Calculated properties

amorphous phase of In-Ga-Zn-O with 1:2:1 cation stoichiometry, O atom (bonded to 1 In, 1 Ga and 2 Zn; 3.31 Å from the defect) at interstitial H (charge -1; as H on metal; nearest metals Zn at 1.7 Å, Ga at 1.9 Å, Zn at 2.4 Å, Ga at 2.5 Å and In at 3.4 Å); r2SCAN meta-GGA (remark: such values missed their lab check; a learned potential made the glass; usually not the lowest form at this charge); quadrupole coupling C_Q of ¹⁷O -4.23 MHz; field-gradient asymmetry η 0.73
amorphous Ga-Zn oxide (Ga:Zn = 2:1), O atom (bonded to 1 Ga and 2 Zn; 3.44 Å from the defect) at an O vacancy holding one H (charge -1; as H on metal; the missing O was bonded to 3 Ga; nearest metals Ga at 1.6 Å, Ga at 1.7 Å, Ga at 2.2 Å, Zn at 3.3 Å and Ga at 3.5 Å); HSE06 on r2SCAN geometries (remark: such values missed their lab check; a learned potential made the glass; metals trap two of the electrons); quadrupole coupling C_Q of ¹⁷O 5.83 MHz
amorphous Ga2O3, O atom (bonded to 3 Ga; 3.90 Å from the defect) at interstitial H (charge -1; as a hydroxyl; nearest metals Ga at 2.3 Å, Ga at 2.5 Å, Ga at 2.7 Å, Ga at 2.8 Å and Ga at 3.0 Å); r2SCAN meta-GGA (remark: such values missed their lab check; a learned potential made the glass; metals trap two of the electrons; includes a lasting rearrangement of the glass); quadrupole coupling C_Q of ¹⁷O 5.64 MHz; field-gradient asymmetry η 0.32
amorphous InGaZnO4 of low density (5.53 g/cm³), O atom (bonded to 1 Ga and 2 Zn; 2.76 Å from the defect) at two interstitial H from a split H2 (charge 0; as one H on metal and a hydroxyl; the metals nearest to either H are Zn at 1.7 Å, Zn at 1.7 Å, Zn at 2.3 Å, Ga at 2.4 Å and Ga at 2.6 Å); LAK on r2SCAN geometries (remark: such values missed their lab check; a learned potential made the glass); quadrupole coupling C_Q of ¹⁷O 4.45 MHz
amorphous In-Zn-O with In:Zn = 2:1, O atom (bonded to 4 In; 3.71 Å from the defect) at an O vacancy holding one H (charge +1; as H on metal; the missing O was bonded to 2 In and 2 Zn; nearest metals Zn at 1.8 Å, Zn at 2.0 Å, In at 2.1 Å, In at 3.0 Å and In at 3.7 Å); LAK on r2SCAN geometries (remark: such values missed their lab check; a learned potential made the glass; includes a lasting rearrangement of the glass); quadrupole coupling C_Q of ¹⁷O 2.92 MHz
amorphous In-Ga-O with In:Ga = 2:1, O atom (neighbours Ga at 1.84 Å (which has 4 O), Ga at 2.05 Å (5 O), In at 2.21 Å (6 O), In at 2.43 Å (6 O); 2.68 Å from the defect) at an O vacancy (charge 0; the missing O was bonded to 1 In and 2 Ga; nearest metals Ga at 1.5 Å, In at 2.1 Å, Ga at 2.1 Å, In at 3.0 Å and In at 3.5 Å); LAK on r2SCAN geometries (remark: such values missed their lab check; a learned potential made the glass; the sign means little, as η is near 1); quadrupole coupling C_Q of ¹⁷O 3.50 MHz; field-gradient asymmetry η 0.94
amorphous phase of In-Ga-Zn-O with 2:3:1 cation stoichiometry, O atom (bonded to 1 In, 1 Ga and 1 Zn; to 1 In, 1 Ga and 2 Zn without the defect; 2.23 Å from the defect) at an O vacancy (charge +2; the missing O was bonded to 2 Ga and 1 Zn; nearest metals Ga at 1.7 Å, Ga at 2.3 Å, Zn at 2.5 Å, Ga at 3.4 Å and Zn at 3.7 Å); HSE06 on r2SCAN geometries (remark: such values missed their lab check; a learned potential made the glass; includes a lasting rearrangement of the glass); quadrupole coupling C_Q of ¹⁷O 5.25 MHz
amorphous In-Zn-O with In:Zn = 1:2, O atom (bonded to 4 In; 3.46 Å from the defect) at an O vacancy (charge +2; the missing O was bonded to 1 In and 3 Zn; nearest metals Zn at 1.6 Å, Zn at 2.2 Å, Zn at 2.2 Å, In at 3.2 Å and In at 3.3 Å); HSE06 on r2SCAN geometries (remark: such values missed their lab check; a learned potential made the glass; includes a lasting rearrangement of the glass); quadrupole coupling C_Q of ¹⁷O -3.75 MHz